Calculated properties

crystal  symmetry  system  method  remark  result
Cr substitution at W paired with a neighbouring H adatom, free-standing 2D 2H-WSe<sub>2</sub>  -  -  rev-vdW-DF2  the same atoms are lower as another defect; its spin or shape changed in this method; not checked against measurements  E<sub>bind</sub> for neutral pair from neutral constituents (> 0 is attractive) 0.64 eV
Ti substitution at W paired with a neighbouring H adatom, free-standing 2D 2H-WS<sub>2</sub>  -  -  rev-vdW-DF2  the same atoms are lower as another defect; not checked against measurements  E<sub>bind</sub> for neutral pair from neutral constituents (> 0 is attractive) 1.55 eV
through-layer Se divacancy on neighbouring sites of the two faces of free-standing single-layer 1T-PtSe<sub>2</sub>  -  -  r2SCAN+rVV10  depends on the cell's size; not checked against measurements  E<sub>bind</sub> for neutral pair from neutral constituents (> 0 is attractive) -0.45 eV
Hf2Si  I4/mcm  Hf-Si divacancy  PBEsol  not checked against measurements  E<sub>bind</sub> for Si vacancy and Hf vacancy (> 0 is attractive) 0.54 eV